Relaxed structures from a DFT study of Fe on Ga's site near the interface of amorphous Al2O3 on amorphous InGa3Zn2O8

They can include metastable forms and reference structures, such as a clean host or a free molecule. Learned potentials proposed many of the starting structures, and made any amorphous part.

A periodic cell (Al104FeGa59In20O316Zn40, charge +1, net moment 4 μB), relaxed in HSE06:
540
Lattice="11 11 0 -11 11 0 0 0 25.3497" pbc="T T T"
O 7.876 9.348 0.244
O -3.121 9.375 0.238
Ga -2.603 14.908 0.184
Ga -2.663 3.914 0.283
O 0.306 9.91 0.305
O 0.314 20.93 0.299
In 2.554 3.913 0.415
In 2.563 14.886 0.384
Zn 7.493 11.29 0.59
O 5.631 7.178 0.661
Zn -3.405 11.341 0.679
Zn -7.349 11.672 0.7
Zn 3.6 11.663 0.677
O -5.347 7.19 0.757
Ga -1.397 9.087 0.909
Ga 5.545 16.234 0.95
Ga -1.381 20.094 0.925
Ga 3.47 7.342 1.045
Ga -5.424 16.246 0.962
Ga 3.448 18.333 0.992
O -2.039 5.482 1.1
O 3.716 5.471 1.147
O -2.036 16.471 1.086
O 3.693 16.465 1.103
In -0.019 6.213 1.19
O 1.538 7.732 1.208
O -5.138 14.209 1.211
O 5.797 14.162 1.202
In -0.012 17.189 1.201
O 1.527 18.72 1.177
O -1.948 13.8 1.523
O -2.005 2.831 1.619
Zn 0 13.889 1.63
Zn -0.065 2.912 1.69
O -7.957 13.317 1.666
O 2.971 13.293 1.678
O 0.388 1.033 1.787
O -7.694 10.13 1.781
O 3.302 10.098 1.753
O 0.403 11.996 1.759
Zn -9.53 9.673 1.918
Zn 1.451 9.697 1.933
O -1.969 10.539 2.135
O 9.028 10.539 2.126
O 6.286 11.316 2.115
O -4.669 11.382 2.154
O 0.754 4.536 2.285
O -1.122 7.784 2.288
O -1.113 18.781 2.319
O 0.732 15.511 2.351
Ga 5.99 13.035 2.609
Ga -4.931 13.106 2.629
Zn -2.686 17.371 2.705
O -5.038 5.467 2.795
Zn -2.689 6.341 2.765
O -7.06 7.807 2.755
O 3.999 7.814 2.82
O -4.995 16.513 2.822
O -3.727 7.952 3.106
Ga -0.665 11.373 3.139
Ga 10.309 11.389 3.147
O 7.275 7.944 3.185
Zn -2.213 14.522 3.231
Ga -5.377 7.258 3.288
Zn -2.35 3.491 3.358
In -3.69 9.977 3.377
In 7.337 9.98 3.356
Ga -8.172 13.008 3.435
Ga 5.643 7.247 3.467
Ga -7.132 9.887 3.497
Ga 3.859 9.856 3.468
Ga 2.767 12.971 3.459
O 0.382 20.83 3.605
O 0.395 9.834 3.655
O 0.979 6.803 3.925
Ga -0.316 8.087 3.925
O -6.328 13.538 3.866
O 4.6 13.462 3.869
Zn 4.765 15.499 3.912
Zn -6.256 15.553 3.879
O 1.012 17.776 3.923
Ga 1.251 4.885 4.011
O 7.194 13.308 3.982
O -3.699 13.436 3.97
Ga -0.28 19.068 3.958
Ga 1.248 15.874 4.08
O 2.813 11.306 4.152
O -8.136 11.369 4.16
O -2.187 16.144 4.173
O -1.111 1.806 4.294
O -2.394 5.127 4.276
O -5.522 9.799 4.348
O 5.484 9.818 4.334
O -1.03 12.797 4.287
Zn 2.829 7.159 4.41
Zn 2.872 18.164 4.355
O 1.714 2.981 4.467
O 3.09 5.227 4.56
O 1.703 13.953 4.56
O 3.102 16.192 4.685
O -2.425 10.629 4.936
O 8.57 10.59 4.954
O -5.842 7.224 5.128
O -7.934 8.943 5.057
O 3.123 8.916 5.093
Zn -9.359 10.275 5.137
Zn 1.664 10.193 5.235
O 5.221 7.198 5.33
Ga -2.737 12.448 5.258
Ga 8.182 12.391 5.295
O -1.185 7.931 5.494
Ga 5.399 13.321 5.6
Ga -5.527 13.433 5.582
O 5.802 15.147 5.65
O -1.003 18.945 5.617
O 0.404 4.719 5.695
O -5.057 15.263 5.654
Zn -0.462 2.968 5.798
Zn -0.24 13.873 5.781
O 0.489 15.714 5.815
Ga 4.909 8.966 5.91
Ga -6.164 8.921 5.979
In -3.075 15.807 5.997
In -3.308 4.927 6.162
O 6.543 12.047 6.244
O -4.373 12.169 6.205
In 2.298 3.802 6.387
Zn 4.747 16.864 6.366
O -2.357 2.784 6.519
Zn 4.809 5.707 6.542
Zn -0.373 6.349 6.502
O -2.212 13.809 6.511
In 2.428 14.865 6.494
In -2.231 9.342 6.569
In 8.951 9.396 6.642
Zn -0.322 17.299 6.645
O 3.914 13.319 6.739
O -7.011 13.503 6.675
O 0.532 21.247 6.663
O 0.694 10.226 6.857
O -4.244 9.055 7.033
O -6.463 10.516 6.99
O 6.935 8.959 7.108
O 4.623 10.177 7.248
O 0.82 2.452 7.302
O -1.898 5.642 7.397
O 1.105 7.253 7.399
O 0.958 13.535 7.441
O -2.02 16.774 7.388
O 3.267 5.149 7.515
O -4.773 5.957 7.624
Ga -4.684 10.832 7.609
O 1.193 18.079 7.586
Ga 6.4 10.711 7.712
Zn -9.571 11.605 7.67
Zn 1.413 11.697 7.734
O 3.578 16.098 7.71
O -6.85 8.072 7.817
Ga 0.755 19.788 7.832
O 8.441 11.11 8.048
Ga 0.559 8.811 8.054
O -2.573 11.132 8.074
O -5.043 16.913 8.061
O -1.286 8.759 8.325
Zn 2.602 6.657 8.436
Ga -6.662 13.019 8.39
Ga 4.285 12.799 8.456
In 7.89 13.241 8.489
In -3.008 13.274 8.502
O -1.022 19.978 8.537
Ga -7.186 9.833 8.592
O 4.02 7.972 8.71
O -4.985 12.357 8.748
Zn 2.822 17.723 8.696
In -4.971 7.746 8.786
In 6.166 7.804 8.83
O 3.044 11.464 8.846
O -7.955 11.818 8.811
O 5.992 12.237 8.814
O -9.003 9.532 8.924
Ga 5.294 15.767 8.906
Ga 0.195 2.656 9.051
Ga 4.001 9.748 9.14
O 6.981 14.985 9.123
Zn -2.43 5.199 9.178
Ga 0.331 13.796 9.215
Zn -2.227 16.22 9.245
O 0.131 0.78 9.425
O -3.784 14.973 9.384
O -1.46 3.225 9.498
O -5.436 9.845 9.458
O 0.081 11.893 9.506
O -1.364 14.301 9.477
Ga -5.388 15.787 9.472
O 5.867 9.813 9.594
Ga 9.498 10.831 9.643
O 4.291 14.226 9.601
O -6.666 14.412 9.623
Ga -1.59 10.978 9.72
O 1.431 3.793 9.791
O 1.009 9.243 9.774
O -6.219 6.238 9.945
O -3.373 7.137 9.936
Ga -1.721 7.907 9.888
O 1.562 15.002 9.851
O -3.238 18.205 9.993
Ga -1.563 18.926 10.028
O -0.776 17.322 10.114
O -1.006 6.264 10.239
Zn -9.145 11.07 10.289
O 2.096 6.598 10.419
Zn 1.761 11.088 10.378
O 8.223 12.009 10.505
O -2.828 12.162 10.522
Zn -4.755 11.401 10.568
Zn 6.335 11.381 10.701
O 2.245 17.898 10.719
Ga 2.916 3.243 10.777
O 5.303 6.027 10.864
O -1.648 9.51 10.88
O 3.166 9.732 10.947
Ga 2.976 14.321 10.878
O -1.329 20.486 11.023
In 0.489 5.203 11.062
Ga 1.819 8.373 11.24
In 0.703 16.459 11.177
O -7.978 9.868 11.282
O 2.24 12.711 11.394
Ga 3.604 6.214 11.512
O -8.575 12.642 11.469
In -1.923 2.534 11.636
In -1.89 13.743 11.654
Ga 4.261 17.332 11.739
Zn -3.35 6.226 11.774
Zn -3.8 17.337 11.757
Ga 2.277 19.356 11.893
O -0.13 14.714 12.038
O -0.109 3.362 12.093
O 3.186 4.495 12.083
O -5.708 12.12 12.079
O 3.563 15.583 12.095
O -2.9 15.657 12.137
O -2.826 4.401 12.161
O -0.416 0.701 12.291
O 5.337 11.823 12.255
O -5.074 6.9 12.388
O 0.424 8.319 12.585
Zn 3.912 10.5 12.628
Zn -7.292 11.149 12.556
O 2.819 7.434 12.675
Ga -1.318 9.08 12.68
Ga -0.567 20.917 12.689
Ga 1.133 1.514 12.792
O 7.414 7.954 12.806
O -0.652 12.127 12.767
O -2.655 7.819 12.912
Ga 1.166 12.376 12.881
O 0.684 19.501 12.937
O 3.475 18.52 13.021
O 0.573 5.571 13.101
O 4.872 8.786 13.103
O 0.691 16.721 13.259
Ga -4.806 12.96 13.411
Ga -4.396 8.271 13.481
O 2.096 10.872 13.495
O -2.956 13.142 13.515
O -8.987 11.046 13.586
Zn 4.223 4.383 13.715
Ga 6.242 12.496 13.722
O 8.202 12.962 13.67
O 6.093 14.409 13.709
O -4.963 14.754 13.684
Al 0.084 4.042 13.792
Fe 6.468 8.959 13.788
O -4.551 10.069 13.761
Al 0.147 15.107 13.8
Zn 4.291 15.066 13.799
Al -3.162 15.261 13.832
Al -3.205 4.029 13.854
Al 0.862 7.084 13.872
O 1.355 13.784 13.977
O 1.266 2.748 14.078
Al 3.729 7.681 14.24
O -1.326 10.06 14.232
Al 0.703 18.157 14.194
O 4.62 6.141 14.415
O 9.699 10.211 14.37
O 6.627 10.643 14.424
Ga -1.57 12.021 14.478
O -1.483 15.056 14.543
O -1.494 4.094 14.591
O -3.537 5.576 14.805
O -3.442 16.753 14.819
Al -7.28 7.535 14.853
Ga 9.276 11.996 14.901
O 2.18 6.729 15.016
O -0.569 7.296 14.954
O 4.216 16.748 14.978
O -5.168 7.665 15.116
O -7.559 9.34 15.122
O -5.491 12.485 15.119
O -0.738 18.407 15.128
O 3.344 9.189 15.169
Al 2.072 10.447 15.232
O 6.091 7.931 15.338
Al -8.885 10.529 15.255
Al -4.565 10.924 15.286
O 2.054 17.876 15.255
O 3.351 3.75 15.432
Al -2.098 6.478 15.518
O 5.467 12.576 15.466
O 3.272 14.509 15.512
Al 5.941 6.123 15.599
Al -0.965 8.964 15.577
Al -5.139 5.891 15.674
O 0.729 4.321 15.838
O -2.941 11.445 15.823
O -0.478 12.958 15.827
Al 1.472 13.558 15.775
O 0.802 15.339 15.765
Al 2.498 16.181 15.796
Al -2.244 17.65 15.84
Al -0.987 20.099 15.763
Al 1.381 2.529 15.852
Al 2.325 5.197 15.874
O -0.457 1.973 15.955
O -2.552 8.198 16.017
O 0.623 9.666 16.033
O 2.276 11.996 16.018
O -8.64 12.084 16.048
Al -6.182 13.929 16.133
O 0.68 20.749 16.067
Al 6.403 11.284 16.222
O 8.212 11.429 16.294
Al -1.148 14.638 16.328
O -2.52 19.411 16.322
Al -1.087 3.735 16.394
Al 4.721 13.903 16.364
O -5.186 15.396 16.446
O -5.184 9.836 16.516
O 5.817 15.279 16.587
Al -4.216 8.288 16.689
Al 4.081 9.175 16.805
Al -6.844 9.353 16.771
O -2.759 3.07 16.895
O -1.866 5.355 16.895
Al 6.787 8.412 16.928
O 5.684 9.862 16.894
O -2.892 13.974 16.901
O -1.882 16.262 16.92
O -6.925 7.634 16.974
O -4.214 6.471 17.194
O 4.205 7.51 17.2
O -4.058 17.506 17.198
Al -3.576 4.606 17.314
Al -3.614 15.568 17.303
Al -2.942 12.29 17.398
O 2.873 10.177 17.529
O 2.54 5.335 17.599
O -8.054 10.262 17.556
O -6.59 13.117 17.625
O 2.62 16.322 17.55
Al 8.176 12.525 17.687
O 1.562 13.617 17.726
O 1.627 2.659 17.776
Al 1.12 9.615 17.804
O 4.191 13.135 17.812
Al 1.176 20.675 17.833
Al 2.696 12.029 17.911
Al -8.2 12.113 17.892
O 6.531 12.084 18.005
Al 2.925 17.974 18.127
O -0.563 3.566 18.237
Al 2.937 6.951 18.221
O -0.617 14.53 18.173
O 1.508 18.997 18.227
O 1.498 7.955 18.262
O -4.362 11.69 18.288
O -3.98 8.628 18.424
O -0.63 9.159 18.377
O -1.564 11.875 18.447
Al 1.297 15.365 18.361
O -0.606 20.222 18.358
Al 1.26 4.389 18.461
Al -0.005 12.865 18.512
Al 0.071 1.898 18.604
O -9.959 11.309 18.598
O 0.984 11.267 18.572
O 0.221 5.792 18.728
O 7.009 8.552 18.671
O 9.493 12 18.697
O 0.265 16.777 18.661
Al -3.636 6.925 18.938
Al -1.404 16.098 18.946
Al -1.444 5.138 19.019
Al -3.606 17.829 19.007
Al -0.13 18.509 19.019
O -3.352 4.808 19.066
Al -0.157 7.508 19.073
O -3.396 15.839 19.065
O -1.862 17.887 19.134
O -1.913 6.916 19.187
Al -5.737 12.635 19.151
Al 5.204 12.608 19.199
Al -4.505 10.133 19.338
Al -1.455 10.345 19.392
Al 9.591 10.364 19.453
O -6.149 9.382 19.609
O -7.448 11.988 19.602
O 4.699 9.27 19.685
O 3.433 11.868 19.679
O 3.575 17.812 19.744
Al 6.423 9.787 19.828
O 3.526 6.748 19.856
O 2.005 4.255 20.137
O -4.92 6.471 20.075
O -4.913 13.94 20.131
O 2.037 15.259 20.057
O 6.065 6.454 20.152
O -2.962 10.144 20.238
O 0.569 12.961 20.227
O 6.072 13.914 20.194
O 0.636 1.95 20.293
O 8.107 10.224 20.313
Al -9.872 11.201 20.51
Al 1.064 11.21 20.473
O 5.873 11.457 20.462
Al -4.737 15.709 20.528
Al 6.261 15.713 20.517
Al -5.986 7.86 20.615
O 2.09 9.714 20.603
O -8.746 9.808 20.599
Al -7.053 10.544 20.643
O -5.196 11.499 20.585
O -1.107 4.727 20.724
Al 4.918 7.764 20.66
Al 3.753 10.404 20.652
O -1.103 15.721 20.68
O 0.308 18.555 20.731
O 0.256 7.497 20.805
O -0.516 10.473 20.841
Al 3.063 16.528 20.815
Al 3.037 5.479 20.923
O -0.423 21.426 20.871
Al 1.438 14.058 21.229
Al 1.461 3.035 21.318
O 4.487 4.597 21.425
O 6.397 8.768 21.421
O 4.494 15.649 21.398
Al 6.712 12.739 21.515
Al -4.319 12.824 21.463
Al 0.163 16.856 21.535
Al 1.849 19.194 21.548
Al 0.151 5.812 21.601
Al 1.794 8.155 21.596
O -4.655 8.6 21.616
O -7.294 8.2 21.875
O 3.666 8.232 21.925
Al -3.284 9.573 21.883
O -2.636 13.341 21.947
O 1.921 17.272 21.919
O -3.717 4.922 22.045
O 1.9 6.253 22.013
Al 7.781 9.69 21.977
O 8.377 13.404 21.961
O -3.687 15.874 22.025
Al -2.053 4.245 22.138
Al -2.014 15.189 22.118
O 2.813 13.476 22.24
O -9.835 11.47 22.311
O 1.128 11.457 22.27
O -8.16 13.457 22.297
O 0.543 3.987 22.43
O 4.014 10.945 22.428
O 0.548 15.005 22.38
O -6.939 10.947 22.476
Al -0.264 10.219 22.608
Al 4.265 14.406 22.635
O -1.792 9.044 22.709
Al -6.72 14.392 22.688
Al -0.225 21.268 22.655
O -3.777 11.105 22.842
O 7.113 11.167 22.784
O 5.73 13.449 22.843
O -5.245 13.452 22.849
O -1.078 17.067 22.784
O -1.765 20.136 22.8
O -1.125 5.949 22.875
Al 2.604 11.856 23.027
O 0.934 8.883 23.083
Al -8.356 11.829 23.08
O 0.954 19.894 23.062
O 5.154 6.461 23.316
Al -2.444 12.37 23.439
Al -4.301 16.778 23.423
Al -4.342 5.793 23.458
O -5.908 6.417 23.49
Al -1.657 7.469 23.55
Al -6.683 7.942 23.48
Al 4.296 7.928 23.514
Al -5.491 10.819 23.526
Al 5.458 10.833 23.481
Al -1.621 18.507 23.545
Al 8.779 12.752 23.57
O -0.95 11.482 23.889
O 10.104 11.598 23.93
O -1.639 14.756 23.905
O -1.647 3.596 23.953
O -3.326 7.128 24.045
Al 0.123 14.97 24.045
O -3.309 18.148 23.982
Al 0.121 3.993 24.091
O 5.51 9.156 24.081
O -5.514 9.163 24.159
O -6.836 14.515 24.44
O 4.137 14.486 24.404
O -8.005 8.057 24.65
O 2.998 8.034 24.683
O 2.187 11.549 24.68
O -8.792 11.571 24.729
O -4.285 4.596 24.838
Al 1.168 8.424 24.81
O -3.386 12.932 24.84
Al -5.195 13.607 24.773
Al 5.769 13.583 24.753
O -4.279 15.607 24.812
Al 1.17 19.431 24.792
O -5.792 11.88 24.901
O 5.178 11.852 24.892
O 7.587 12.947 24.872
O 1.006 5.193 24.991
O -0.626 7.727 24.975
Al 6.675 8.193 25.027
O 0.997 16.14 25.009
O -0.622 18.737 24.993
O 0.634 2.643 25.115
Al -4.333 8.199 25.075
O 0.605 13.592 25.052
Al 0.482 11.754 25.224
Al 0.511 0.791 25.275
